At the OFR2 level, Hf3Rh6Zn2Ga [Immm] shows a N(E) within ~0.4 eV of EF of 0.460 states/eV per atom.
According to r2SCAN, Fe2Mn2YGdSi4 [C222, No. 21] (remark: doubtful) has a N(E) within ~0.4 eV of EF of 0.394 states/eV per atom, a spin polarization near the Fermi level of 17.64 %, a Hill shear modulus of 84.29 GPa, an isotropic Young's modulus in the Voigt–Reuss–Hill (VRH) scheme of 199.5 GPa, an ω_max(Γ) of the simulation cell of 406.0 1/cm and a largest atomic spin magnetic moment of 7.130 μB.
At the vdW-DF2 level, PdZn4Sr [P-6m2, No. 187] shows a N(E) within ~0.4 eV of EF of 0.487 states/eV per atom, an ω_max(Γ) of the simulation cell of 158.8 1/cm and an energy of mixing ΔE_mix (reference states: SrZn5 and SrPd5, both in space group P6/mmm) of -117.8 meV atom⁻¹.
At the MVS level, 4Hb-tantalum disulfide [P63/mmc, No. 194] ((0001) biaxial strain, ε∥ = +1%, ε⊥ = 0) shows a N(E) within ~0.4 eV of EF of 0.520 states/eV per atom.
At the HSE03 level, Ti6ZrHf2CN2 [Cm, No. 8] shows a N(E) within ~0.4 eV of EF of 0.495 states/eV per atom and an energy of mixing ΔE_mix (reference states: Zr3Ti6CN2 and Hf3Ti6CN2, both in space group C2/m) of 1.037 meV atom⁻¹.
At the r2SCAN level, Ca3Ag2Zn [P2/m] shows a N(E) within ~0.4 eV of EF of 0.674 states/eV per atom.
According to PBEsol, PdFrO2 [Cmcm, No. 63] has a N(E) within ~0.4 eV of EF of 0.733 states/eV per atom and an ω_max(Γ) of the simulation cell of 606.0 1/cm.
At the LDA level, Zn2AuHf [Immm, No. 71] shows a N(E) within ~0.4 eV of EF of 0.480 states/eV per atom.